Formula  Symmetry  Case  Method  Remark  Surface energy [J/m2]  experiment
Sr3NBi  P6_3/mmc, no. 194  (11-20) surface, slab thickness = 7.2 Å  DFT-PBEsol  -  0.7  -
Ta4Ru3Al  P4/mmm  (110) surface, 4.2 Å film  DFT (r2SCAN)  -  2.3  -
Ti4MoCo3  P4/mmm, no. 123  (110) surface, slab thickness = 8.5 Å  vdW-DF-C09  doubtful: it includes the strain energy of another functional's geometry  2.5  -
NiCuTe  F-43m, no. 216  (110) surface, slab thickness = 4.1 Å  DFT (LDA)  doubtful: it includes the strain energy of another functional's geometry  1.0  -
Ti4AuIn3  P4/mmm  (110) surface, 6.2 Å film  DFT (r2SCAN)  -  1.4  -
HfZrB4  P6/mmm  (11-20) surface, 9.4 Å film  hybrid DFT (HSE06)  doubtful: it includes the strain energy of another functional's geometry  3.9  -
TaWMo2  Immm, no. 71  (010) surface, slab thickness = 11.2 Å  r2SCAN+SOC  -  3.1  -
Cu2InGaSe2Te2  C2, no. 5  (100) surface, slab thickness = 14.7 Å  PBEsol+D3  doubtful: it includes the strain energy of another functional's geometry  0.8  -
Cr5Al  P4/mmm, no. 123  (101) surface, slab thickness = 5.5 Å  DFT-PBEsol  doubtful  3.2  -
TiNbCN  I4_1md, no. 109  (110) surface, slab thickness = 9.2 Å  hybrid DFT (HSE06)  doubtful: it includes the strain energy of another functional's geometry  3.0  -
Ti3Pt2NiGe3  Imm2, no. 44  (100) surface, slab thickness = 8.2 Å  vdW-DF3-opt1  doubtful: it includes the strain energy of another functional's geometry  2.2  -
Ru2Co2NiAl5  Amm2, no. 38  (010) surface, slab thickness = 8.1 Å  hybrid DFT (HSE06)  doubtful: it includes the strain energy of another functional's geometry  2.2  -
NbW  Cmmm, no. 65  (010) surface, slab thickness = 6.8 Å  DFT (r2SCAN)  -  2.9  -
Nb2Pt  I4/mcm, no. 140  (101) surface, slab thickness = 6.0 Å  hybrid DFT (HSE06)  doubtful: it includes the strain energy of another functional's geometry  2.6  -
Rh8Cu  I4/mmm, no. 139  (100) surface, slab thickness = 8.0 Å  BLYP  doubtful: it includes the strain energy of another functional's geometry  1.8  -
Au2Sn  I4/mmm, no. 139  (101) surface, slab thickness = 6.8 Å  SOGGA  -  0.6  -
aluminum(III) oxide  P2_1/c, no. 14  (001) surface, slab thickness = 5.0 Å  DFT-PBEsol  -  1.0  Al2O3 (phase not stated): mean surface energy 0.905 J/m² (face)
ScIn2N3  Immm, no. 71  (010) surface, slab thickness = 7.0 Å  r2SCAN+rVV10+SOC  -  1.3  -
Ca2LaCu  P4mm, no. 99  (110) surface, slab thickness = 10.2 Å  DFT-PBEsol  -  0.6  -
Co2Ni2GeSi3  Fmm2, no. 42  (110) surface, slab thickness = 6.6 Å  hybrid DFT (HSE06)  doubtful: it includes the strain energy of another functional's geometry  1.1  -
BaPdS2  Cmcm, no. 63  (110) surface, slab thickness = 11.3 Å  DFT (LDA)  doubtful: it includes the strain energy of another functional's geometry  0.4  -
Sr5Ca2  C2/c, no. 15  (001) surface, slab thickness = 10.6 Å  PET-OMAD-S (machine-learned potential)  -  0.4  -
CoMoAs2  P6_3/mmc, no. 194  (10-10) surface, slab thickness = 5.9 Å  MACE-MPA-0 (machine-learned potential)  -  1.4  -
dimagnesium silicate  Fddd, no. 70  (010) surface, slab thickness = 11.6 Å  DFT-PBEsol  -  0.9  -